Calculated properties

Calculations on Pca2₁ HfO2 with 6.25% La on cation sites and 3.12% H on anion sites (stress-free, one quasi-random Hf30La2O62H2 cell) with r2SCAN+rVV10 yield an effective coordination number of lanthanum of 7.0, a mean bond length around La of 2.366 Å, an effective coordination number of hafnium of 6.7, a mean bond length around Hf of 2.130 Å, an effective coordination number of oxygen of 3.4 and a mean bond length around O of 2.136 Å.